Q: What does r2SCAN meta-GGA give for AlOScY2 [P4/mmm, no. 123]?
A: The d_NN(Sc–O) is 2.18 Å, the d_NN(Y–O) is 2.38 Å and the d_NN(Y–Al) is 3.22 Å.

Q: What does HSE06 hybrid DFT give for Mg2RaSb2 [P-3m1, no. 164]?
A: The computed minimum direct band gap is 1.91 eV, the computed band gap with SOC is 1.19 eV and the computed direct gap E_g,dir with spin-orbit coupling included is 1.68 eV.